With PET-OMAD-S (machine-learned potential), we obtain for Nb8CN7 in C2/m a compression modulus of 296 GPa.